PtAu (P4/mmm) was studied in PBEsol, where its alloy formation energy referenced to the Fm-3m phases of platinum and gold equals 84.23 meV per atom.
Within WC, L12 Au3Pt (Pm-3m, #221) (remark: doubtful: it includes the strain energy of another functional's geometry) is found to have an alloy formation energy referenced to the Fm-3m phases of platinum and gold of 35.60 meV per atom.